Ga2AlAsSe3 (space group Cm, no. 8) by HISS → theoretical widest band gap in the vicinity of the Fermi level 1.707 eV, theoretical gap between the highest occupied and lowest unoccupied levels 1.707 eV